At the GW (G0W0@r2SCAN) level, HgC4N3H5Cl2 (P21/m) shows a calculated electronic band gap of 4.7 eV.
At the r2SCAN level, Ti₄RhPt₃ (No. 6) shows a calculated electronic band gap of 0.0 eV.